DFT results

Task: estimate the PBEsol result for HfO2: polar orthorhombic HfO2 with 2 La and 2 H added, and 2 Hf and 1 O removed, in charge state −2, structure aad345.
Answer: relative energy (starting structure = 0) -0.68 eV

Q: What does PBEsol give for Si: the Si(001) surface with 1 Cl, 2 F and 1 H added, structure ef3617?
A: The relative energy (starting structure = 0) is -2.77 eV.

Q: What does PBEsol give for MgO: MgO with 1 B, 1 O and 2 H added, and 2 Mg removed, in charge state −1, structure ed25f5?
A: The relative energy (starting structure = 0) is -7.46 eV.

Q: What does r2SCAN meta-GGA give for Ru: the Ru(0001) surface with 1 N, 1 O, 1 Ru and 1 H added, structure 5f19ea?
A: The relative energy (starting structure = 0) is -0.16 eV.

Task: estimate the PBEsol result for Al2O3: α-Al2O3 with 1 Al, 1 F and 2 N added, and 3 O removed, in charge state +2, structure 791a90.
Answer: relative energy (starting structure = 0) -2.52 eV

Task: estimate the PBEsol result for SiO2: α-quartz with 1 Al, 1 C and 3 H added, and 2 Si removed, in charge state −1, structure e6fc23.
Answer: relative energy (starting structure = 0) -0.10 eV

Q: What does PBEsol give for GaAs: GaAs with 1 B and 2 H added, and 1 Ga removed, in charge state −2, structure bd2db5?
A: The relative energy (starting structure = 0) is -0.49 eV.

Task: estimate the r2SCAN meta-GGA result for TiN: the TiN(001) surface with 1 Cl and 2 O added, and 1 N removed, structure 3726cc.
Answer: relative energy (starting structure = 0) -0.16 eV

Task: estimate the PBEsol result for a monoclinic ZrO2 supercell with 2 extra Al, 1 extra O and 2 missing Zr (net charge −1, model 113915).
Answer: relative energy (starting structure = 0) 0.07 eV

Task: estimate the PBEsol result for In2O3: In2O3 with 4 O added, in charge state −2, structure 81c8f2.
Answer: relative energy (starting structure = 0) -0.13 eV

Q: What does PBEsol give for Ge: germanium with 3 O added, structure 7c01a7?
A: The relative energy (starting structure = 0) is -0.35 eV.

Q: What does PBEsol give for configuration 354751 of monolayer MoS2 with 2 molybdenum and 1 palladium atoms introduced?
A: The relative energy (starting structure = 0) is -3.05 eV.